Calculated properties

trigonal CdPdSeO₆ [#163]
functional: r2SCAN+rVV10
cell volume per atom: 11.4 A^3/atom

eta-carbide Mo₃Ni₃C
functional: r²SCAN
density ρ: 9.53 g cm⁻³
energy above the lowest-energy combination of other phases: 45 meV/atom
cohesive energy (E_coh): 5.54 eV atom⁻¹
density of states at the Fermi level: 1.10 per eV per atom

monoclinic LiCaFeN₂ [#12], (1 1 0)-oriented surface
functional: r²SCAN
surface formation energy: 0.93 J/m²

CaV2O6 [C2/m]
functional: r²SCAN
cell volume per atom: 14.2 A^3/atom

triclinic Y₄Al₄O₁₁ [#1]
functional: HSE
theoretical energy gap: 2.77 eV

cubic Cs₂SnI₆ (cesium tin(IV) iodide) [#225]
functional: HSE
theoretical energy gap: 0.77 eV

Zr4IrGa [P4/mcc]
functional: GGA-PBEsol
theoretical energy gap: 0.00 eV

LiPtAl2 [Fm-3m]
functional: GGA-PBEsol
bulk modulus: 134 GPa